According to r2SCAN+D3(BJ), a neutral In vacancy (VIn) (site 1 of 2) in Y12In3Al [P4/mmm] (periodic cell with 32 atoms) has an average DOS within approximately ±0.4 eV of the Fermi level of 1.296 states/eV per atom. According to r2SCAN-L, N substituting for S (site 4 of 5) in Sn2Mo2S7Te [Cm] (1 in 28) has an average DOS within approximately ±0.4 eV of the Fermi level of 0.395 states/eV per atom. At the OFR2 level, neutral Mg on the As site (MgAs) in Mg4Rh7As6 [Im-3m] (periodic cell with 34 atoms) shows an average DOS within approximately ±0.4 eV of the Fermi level of 0.312 states/eV per atom. At the DFT (LDA) level, a neutral Ca vacancy (VCa) (next to 3 Al and 4 Si) in Ca4Al3Si [Pmm2] (periodic cell with 32 atoms) shows an average DOS within approximately ±0.4 eV of the Fermi level of 0.644 states/eV per atom. According to DFT (r2SCAN), a neutral H interstitial in Sr2Ga3 [Cmcm] (50-atom cell) has an average DOS within approximately ±0.4 eV of the Fermi level of 0.537 states/eV per atom. At the DFT (r2SCAN) level, Ni at the Ir position (NiIr) in Fe3Ir [P4/mmm] (1 of 8 replaced) shows an average DOS within approximately ±0.4 eV of the Fermi level of 0.479 states/eV per atom, a spin polarization around the Fermi energy of -40.19 %, a cell spin magnetic moment of 76.47 Bohr magnetons and a largest on-site spin moment of 3.095 Bohr magnetons. According to DFT-PBEsol, tetragonal Mo5Si3 [I4/mcm] has an average DOS within approximately ±0.4 eV of the Fermi level of 0.645 states/eV per atom. At the DFT-PBEsol level, Ti2Ga [I4/mmm] shows an average DOS within approximately ±0.4 eV of the Fermi level of 0.855 states/eV per atom. According to hybrid DFT (HSE06), a neutral B interstitial in La2Ir3CuP4 [P-4m2] (30-atom cell) has an average DOS within approximately ±0.4 eV of the Fermi level of 0.262 states/eV per atom. At the HSE06+D3(BJ) level, Ta3Re3S11Cl [P1] (middle dopant pair) shows an average DOS within approximately ±0.4 eV of the Fermi level of 0.149 states/eV per atom. According to hybrid DFT (HSE06), ZrCr2Al4 [I4/mmm] has an average DOS within approximately ±0.4 eV of the Fermi level of 0.444 states/eV per atom. At the MVS level, V2MoAl [P42/mmc] shows an average DOS within approximately ±0.4 eV of the Fermi level of 1.138 states/eV per atom. At the DFT-PBEsol level, Lu at the Ti position (LuTi) in C11b Ti2Pd (1 of 18 replaced) shows an average DOS within approximately ±0.4 eV of the Fermi level of 0.789 states/eV per atom. At the MS-PBEl level, Lu substituting for Zr in ScZrF6 [Fm-3m] (1 in 4) shows an average DOS within approximately ±0.4 eV of the Fermi level of 0.559 states/eV per atom. At the DFT (r2SCAN) level, MgLa2Pt3Sn4 [C222] shows an average DOS within approximately ±0.4 eV of the Fermi level of 0.371 states/eV per atom. At the hybrid DFT (HSE06) level, Au at the Ag position (AuAg) in LaAg3Al2 [P6/mmm] (doped with 11.1% gold) shows an average DOS within approximately ±0.4 eV of the Fermi level of 0.442 states/eV per atom.